Calculated properties

one adsorbed antimony atom on a dimerized Si(100)-(2×1) surface whose dimer atoms each carry a single hydrogen atom by r2SCAN+rVV10 => nearest-neighbour distance to H at the saddle point for the most facile hop 2.20 Å, transition-state height above the clean surface's topmost atom, for the lowest-barrier hop -0.04 Å, q<sub>Bader</sub> at the saddle point of the easiest hop 0.09 e, adatom local spin magnetic moment, magnitude, by Hirshfeld analysis at the saddle of the minimum-barrier hop 0.79 μ_B